Calculated properties

| Compound | Space group | System | Theory | Remark | Surface energy [J/m2] |
|---|---|---|---|---|---|
| PtNiSi2(110) surface | No. 99 | slab thickness = 9.2 Å | RPBE | doubtful: it includes the strain energy of another functional's geometry | 0.4 |
| Ti2CN(010) surface | No. 59 | slab thickness = 8.5 Å | DFT-r2SCAN | doubtful: it includes the strain energy of another functional's geometry | 1.5 |
| lautite (CuAsS) | Pnma | (100) surface, 11.3 Å film | DFT-PBE | doubtful: it includes the strain energy of another functional's geometry | 0.3 |
| ScTaB2(100) surface | No. 31 | slab thickness = 6.3 Å | DFT-PBE | doubtful: it includes the strain energy of another functional's geometry | 2.7 |